Computed values

With r²SCAN, we obtain for trigonal CaAs2O6 in No. 162 a density ρ of 4.59 g/cc and a cohesive energy Ec of 4.70 eV/atom.
Calculations on hcp V in P63/mmc with r²SCAN yield a density ρ of 6.20 g/cc, a decomposition energy (negative if stable) of 271 meV atom⁻¹, a cohesive energy Ec of 4.40 eV/atom and a DOS at EF of 1.64 per eV per atom. When V (Im-3m) is measured, the cohesive energy is 120 kcal/mol (298 K). When V (bcc, Im-3m) is measured, the density is 6.11 g/cm³.
With r²SCAN, we obtain for Bi6OsO12 in P-1 a density ρ of 9.38 g/cc, a decomposition energy (negative if stable) of 7 meV atom⁻¹, a cohesive energy Ec of 4.17 eV/atom and a DOS at EF of 0.14 per eV per atom.
With GGA-PBEsol, we obtain for orthorhombic Ni2La3Ge2 in No. 71 a density ρ of 7.08 g/cc, a decomposition energy (negative if stable) of 38 meV atom⁻¹ and a DOS at EF of 0.93 per eV per atom.
With r²SCAN, we obtain for MgGeO3 ilmenite a density ρ of 4.96 g/cc, a decomposition energy (negative if stable) of 9 meV atom⁻¹ and a cohesive energy Ec of 5.16 eV/atom. When it is measured, the density is 4.97 g/cm³ (ilmenite).
Calculations on orthorhombic AgNiLa in No. 63 with r²SCAN yield a density ρ of 7.96 g/cc, a decomposition energy (negative if stable) of 20 meV atom⁻¹, a cohesive energy Ec of 4.08 eV/atom and a DOS at EF of 0.72 per eV per atom.
With r²SCAN, we obtain for triclinic GaS2 in No. 2 a density ρ of 3.12 g/cc, a decomposition energy (negative if stable) of 116 meV atom⁻¹ and a cohesive energy Ec of 3.48 eV/atom.
Calculations on orthorhombic AlDy2Ge in No. 38 with r²SCAN yield a density ρ of 7.49 g/cc, a decomposition energy (negative if stable) of 28 meV atom⁻¹ and a DOS at EF of 0.34 per eV per atom.
With r²SCAN+rVV10, we obtain for orthorhombic ZnHf3N in No. 63 a density ρ of 12.65 g/cc, a decomposition energy (negative if stable) of -48 meV atom⁻¹, a cohesive energy Ec of 6.32 eV/atom and a DOS at EF of 0.61 per eV per atom.
Calculations on orthorhombic Nb2SrO4 in No. 57 with r²SCAN+rVV10 yield a density ρ of 6.02 g/cc, a decomposition energy (negative if stable) of -23 meV atom⁻¹ and a cohesive energy Ec of 6.78 eV/atom.
With vdW-DF-cx, we obtain for tetragonal Ta3Te2 in No. 139 a density ρ of 12.11 g/cc, a decomposition energy (negative if stable) of 1 meV atom⁻¹ and a DOS at EF of 0.48 per eV per atom.
Calculations on orthorhombic Fe3ZrSi2 in No. 59 with r²SCAN yield a density ρ of 6.38 g/cc, a decomposition energy (negative if stable) of 26 meV atom⁻¹, a cohesive energy Ec of 5.29 eV/atom and a DOS at EF of 0.53 per eV per atom.
With r²SCAN, we obtain for triclinic TaMnO4 in No. 2 a density ρ of 7.55 g/cc, a decomposition energy (negative if stable) of 0 meV atom⁻¹ and a cohesive energy Ec of 6.43 eV/atom.
With r²SCAN+rVV10, we obtain for Ag2GaBSe4 in P1 (no spin) a density ρ of 5.93 g/cc and a cohesive energy Ec of 3.63 eV/atom.
Calculations on orthorhombic TiBi2O5 in No. 36 with r²SCAN yield a density ρ of 7.30 g/cc, a decomposition energy (negative if stable) of 13 meV atom⁻¹ and a cohesive energy Ec of 4.98 eV/atom.
Calculations on monoclinic MoLu2O6 in No. 15 with r²SCAN yield a density ρ of 8.21 g/cc, a decomposition energy (negative if stable) of -31 meV atom⁻¹ and a cohesive energy Ec of 6.65 eV/atom.
Calculations on Mg2CdZnO4 in Pmn21 with r²SCAN yield a density ρ of 4.71 g/cc, a decomposition energy (negative if stable) of 77 meV atom⁻¹ and a cohesive energy Ec of 4.30 eV/atom.
With r²SCAN, we obtain for AgHg2BS4 in I-4 a density ρ of 6.45 g/cc, a decomposition energy (negative if stable) of 49 meV atom⁻¹ and a cohesive energy Ec of 2.98 eV/atom.
Calculations on rhombohedral Pb2CdAs2 in No. 166 with r²SCAN+rVV10 yield a density ρ of 8.51 g/cc, a decomposition energy (negative if stable) of 57 meV atom⁻¹, a cohesive energy Ec of 2.81 eV/atom and a DOS at EF of 0.27 per eV per atom.
Calculations on tetragonal ZnCdGe2P4 in No. 82 with r²SCAN+rVV10 yield a density ρ of 4.43 g/cc, a decomposition energy (negative if stable) of 12 meV atom⁻¹ and a cohesive energy Ec of 3.37 eV/atom.
With r²SCAN+U, we obtain for tetragonal V2Ni2SrO8 in No. 110 a density ρ of 4.67 g/cc and a decomposition energy (negative if stable) of -8 meV atom⁻¹.
With r²SCAN, we obtain for tetragonal PaLuO4 in No. 123 a density ρ of 10.38 g/cc, a decomposition energy (negative if stable) of -126 meV atom⁻¹ and a cohesive energy Ec of 7.66 eV/atom.
Calculations on triclinic MoScO4 in No. 2 (no spin) with r²SCAN yield a density ρ of 4.95 g/cc and a cohesive energy Ec of 6.30 eV/atom.
Calculations on monoclinic Re2BiO6 in No. 15 with r²SCAN yield a density ρ of 10.26 g/cc, a decomposition energy (negative if stable) of -12 meV atom⁻¹, a cohesive energy Ec of 5.44 eV/atom and a DOS at EF of 0.25 per eV per atom.